| compound | symmetry | functional | remark | direction-averaged hole mass m$_{h}$ (harmonic mean) [m_0] |
|---|---|---|---|---|
| Cs2Li2SiO4 | P-1 | PBEsol | doubtful | 3.384 |
| K$_{4}$CuAgSb$_{2}$ (potassium copper silver antimonide) | C2/m | mBJ | - | 2.065 |